DFT results

PBEsol on HSE06 geometries predicts that interstitial O (O_{i}) in corundum (Al2O3) (charge -1, spin 1/2, about C2 symmetry, nucleus: Al with 7 O at 1.85 to 2.14 Å, 1.85 Å from the atom with the most spin, mean of 2 alike) (remark: this charge is never the stable one) has a ²⁷Al nuclear quadrupole coupling constant (NQCC) of 2.11 MHz and a net spin within the atom's Voronoi cell of -0.004 electrons.
r²SCAN on HSE06 geometries gives Cl on N's site in wurtzite AlN (P63mc) (charge +1, spin 1/2, about Cs symmetry, nucleus: Al with 3 N at 1.85 to 1.87 Å, 1 Cl at 2.46 Å and 2 Al at 2.59 to 2.60 Å, with the most spin) a ²⁷Al nuclear quadrupole coupling constant (NQCC) of 10.4 MHz and a net spin within the atom's Voronoi cell of 0.308 electrons.